{"formula": "ScGeSe3", "sg": "Cmc21", "xc": "vdW-DF-C09", "density of states within about 0.2 eV of the Fermi level [states/eV per atom]": 0.292}
{"formula": "rhombohedral BaZnAl₂", "sg": "R3̄m", "xc": "OFR2", "density of states within about 0.2 eV of the Fermi level [states/eV per atom]": 0.581, "mean Fermi velocity [10⁵ m/s]": 4.724}